First-principles data

Crystal & Case & Functional & Remark & Core-level Si 2p3/2 binding energy (from the vacuum level of the adsorbate-free surface, calibrated to one measured line) [eV] & Core-level Si 2p3/2 binding-energy shift (relative to the substrate's own line) [eV] \\
\hline
α-cristobalite SiO2(101) with 4.9 single silanols per nm² & Si atom (in C6H14NSi; bonded to N and 2 C, and to O of the surface) of the adsorbed product of the step O-H* + SiMe3(NC4H8) → O-SiMe2(NC4H8)* + CH4, coverage 0.61 per nm² & PBEsol ΔSCF on r2SCAN+rVV10 geometries & its lab check passed, but had no case like this; the product may have lower forms & 106.90 & -1.50 \\